Simulation summary

DFT-PBEsol gives the ordered W0.75Mo0.25Si2 (010) surface (space group Immm) (11.8 Å film) an electronic density of states near the Fermi level (within about 0.2 eV) of 0.473 states/eV per atom.
vdW-DF-C09 gives the Pt3Pd2 (100) surface (space group C2/m) (4.0 Å film) an electronic density of states near the Fermi level (within about 0.2 eV) of 1.491 states/eV per atom.
DFT-PBE predicts that 2H-tantalum(IV) sulfide (space group P63/mmc) has an electronic density of states near the Fermi level (within about 0.2 eV) of 0.747 states/eV per atom.
DFT (LDA) predicts that CoNiGe2 (space group Pmc21) has an electronic density of states near the Fermi level (within about 0.2 eV) of 0.386 states/eV per atom.
rev-vdW-DF2 gives rocksalt lanthanum antimonide (space group Fm-3m) (remark: doubtful) an electronic density of states near the Fermi level (within about 0.2 eV) of 0.131 states/eV per atom.
DFT-r2SCAN predicts that the (110) surface of PtAgCuZn (space group Pmm2) (6.7 Å film) has an electronic density of states near the Fermi level (within about 0.2 eV) of 0.393 states/eV per atom.
r2SCAN+SOC predicts that a sheet of TaWS4 (space group Pmma) (2 layers) has an electronic density of states near the Fermi level (within about 0.2 eV) of 0.382 states/eV per atom.
DFT-PBE predicts that the C54 titanium disilicide (010) surface (8.2 Å film) has an electronic density of states near the Fermi level (within about 0.2 eV) of 0.533 states/eV per atom.
DFT-PBE gives the (10-11) surface of PtTe (space group R-3m) (13.5 Å film) an electronic density of states near the Fermi level (within about 0.2 eV) of 0.549 states/eV per atom.
DFT-PBE predicts that the TiMoAl6 (010) surface (space group C2/m) (3.8 Å film) has an electronic density of states near the Fermi level (within about 0.2 eV) of 1.114 states/eV per atom.
optB86b-vdW predicts that CuPt-ordered In0.5Ga0.5Sb (space group R3m) (remark: doubtful) has an electronic density of states near the Fermi level (within about 0.2 eV) of 0.028 states/eV per atom.
DFT-r2SCAN predicts that the Hf2ZrC3 (001) surface (space group Immm) (14.6 Å film) has an electronic density of states near the Fermi level (within about 0.2 eV) of 0.260 states/eV per atom.
DFT-PBE gives the (110) surface of TiTaRu2 (space group Fm-3m) (4.4 Å film) (remark: doubtful) an electronic density of states near the Fermi level (within about 0.2 eV) of 0.809 states/eV per atom.
DFT-PBE predicts that RuIr (space group P-3m1) has an electronic density of states near the Fermi level (within about 0.2 eV) of 0.852 states/eV per atom.
WC predicts that W2MoGeSi5 (space group Cm) (remark: doubtful) has an electronic density of states near the Fermi level (within about 0.2 eV) of 0.105 states/eV per atom.
DFT-PBEsol gives an atomically thin sheet of CdI2-type ferrous bromide (1 layer) an electronic density of states near the Fermi level (within about 0.2 eV) of 0.931 states/eV per atom, a spin polarisation of the electronic states near the Fermi level of -100 % and a maximum local spin moment of 3.545 μB.
DFT-PBE predicts that the (010) surface of Ga3AsBi2 (space group Imm2) (19.4 Å film) has an electronic density of states near the Fermi level (within about 0.2 eV) of 0.043 states/eV per atom.
DFT-PBEsol predicts that the CoPd (110) surface (space group Pmmm) (4.2 Å film) has an electronic density of states near the Fermi level (within about 0.2 eV) of 0.986 states/eV per atom, a spin polarisation of the electronic states near the Fermi level of -56.24 % and a maximum local spin moment of 1.946 μB.
DFT-PBE predicts that the TiTaGeSi3 (100) surface (space group C2) (6.4 Å film) has an electronic density of states near the Fermi level (within about 0.2 eV) of 0.544 states/eV per atom.
DFT-PBE predicts that the h-TiAl2 (010) surface (12.1 Å film) has an electronic density of states near the Fermi level (within about 0.2 eV) of 0.465 states/eV per atom.
RPBE predicts that a (311) thin film of Rh (rhodium metal) (about 11 Å thick) has an electronic density of states near the Fermi level (within about 0.2 eV) of 1.514 states/eV per atom.
LDA (VWN) predicts that a (111) thin film of Cu (copper) (about 8 Å thick, with Pd for the outermost Cu) has an electronic density of states near the Fermi level (within about 0.2 eV) of 0.435 states/eV per atom.
DFT (LDA) predicts that the (11-20) surface of PdPtTe2 (space group R3m) (8.0 Å film) has an electronic density of states near the Fermi level (within about 0.2 eV) of 0.701 states/eV per atom.
DFT-PBEsol predicts that a (100) film of IrO2 (about 11 Å thick) has an electronic density of states near the Fermi level (within about 0.2 eV) of 0.811 states/eV per atom.